First-principles data

Hf2NbAl (space group P4/mmm) by r²SCAN -> net moment 0.0 μB/atom
IrLa$_{3}$As (space group Cmcm) by r2SCAN+rVV10 -> net moment 0.1 μB/atom
Ag2CuMnCl6 (space group R3) by r2SCAN+U+rVV10 -> net moment 0.4 μB/atom
AuAgHf (space group I4mm) by r²SCAN -> net moment 0.1 μB/atom
MnNi3Zn4 (space group Immm) by r²SCAN -> net moment 0.6 μB/atom
SnCu$_{2}$Y$_{5}$ (space group I4/mcm) by r²SCAN -> net moment 0.0 μB/atom
Ti$_{4}$YCa$_{3}$O$_{12}$ (space group Pm) by r2SCAN+U -> net moment 0.1 μB/atom
Fe$_{8}$MnLa$_{3}$ (space group R3m) by r²SCAN -> net moment 1.8 μB/atom